First-principles data

Calculations on Al in place of one Sc atom 2.6 Å below the Al/Sc-terminated Al3Sc(111) surface with rev-vdW-DF2 yield a height of the aluminum atom over the uppermost atoms of the pristine surface of -2.41 angstrom, a distance of Al from the ideal lattice position of 0.18 angstrom, an Al-to-nearest-Al distance of 2.85 angstrom, a Bader net atomic charge Q(Al) of 0.08 e and a maximum host-atom displacement of 0.06 angstrom.

Calculations on the interface of fcc Ir(111) with overlying CsCl-type NiAl(110) (ordered bottom → top, 13:7 lateral supercell, strained ≤1.4%, close-packed directions in parallel) with r2SCAN meta-GGA (remark: an idealized interface) yield a net Bader charge per unit area of the lower Ir of -7.7 e/nm² and a net Bader charge per unit area of the upper NiAl of 7.7 e/nm².